DFT results

DD-PBE0 on HSE06 geometries predicts that an O interstitial defect neighboring a H interstitial defect in 4H-silicon carbide in P6₃mc (4H polytype, charge 0, spin 1/2, about C1 symmetry, nucleus: C with 4 Si at 1.89 Å, 3.62 Å from the atom with the most spin) (remark: this charge is never the stable one) has a carbon-13 contact hyperfine coupling of 31.7 MHz, a ¹³C anisotropic hyperfine parameter b (A∥ = a + 2b) of 0.17 MHz and a ∫(ρ↑ − ρ↓) dV over the atom's Voronoi cell of 0.005 electrons.